* C15 erbium dialuminide, +0.8% (001) biaxial strain: DFT (PBEsol) density 6.158 g/cm³, mean distance to the nearest neighbour 2.915 Å, shortest distance from Er to its first shell of neighbours 3.227 Å, longest distance from Er to its first shell of neighbours 3.384 Å, strain normal to the (001) plane -0.233 % [experiment: unstrained ErAl2 (Fd-3m): density = 6.203 g/cm³ (X-ray density)]
* Sr2OsRhO6 [R-3]: r2SCAN meta-GGA magnetic moment 0.30 μB/atom
* MoRu3Si2 [P4/mmm]: r2SCAN meta-GGA bulk modulus 290 GPa
* ordered AgCNTe0.75S0.25 [Pm]: r2SCAN meta-GGA (remark: doubtful) extinction coefficient at 589 nm 0.065
* MnCo4In3 [R-3m], +1.5% biaxial strain in the (0001) plane: DFT (PBEsol) strain normal to the (0001) plane -0.899 %
* HfSn2Te6 [C2/m], -1.5% uniaxial strain along [001]: rev-vdW-DF2 volume 31.1 Å³/atom
* Lu3In5 [Cmmm], cell parameters taken from Sc3In5: r2SCAN meta-GGA bulk modulus 88 GPa
* ordered ZnSe0.125Te0.875 [Pmm2], [100], [001] shear strain component = +2.4%: r2SCAN meta-GGA onset of strong absorption (10 per μm) 2.821 eV, reflectance at 589 nm 26.75 %, refractive index at 589 nm 3.138, refractive index at 193 nm 1.760
* Y2VCo2 [Immm], cell parameters taken from Y2TaCo2: BEEF-vdW calculated band gap 0.00 eV
* CsRbAgAs [P2_1/m], cell parameters taken from CsRbAgSb: revM11 calculated band gap 4.79 eV
* LuHfNO2 [Imma]: MACE-MPA-0 (machine-learned potential) formation energy -2.82 eV/atom
* C12H10Cl2HgN2O4 [P-1], -3% (001) biaxial strain: rVV10 (remark: doubtful) hole mass (harmonic mean over directions) 1.967 m_e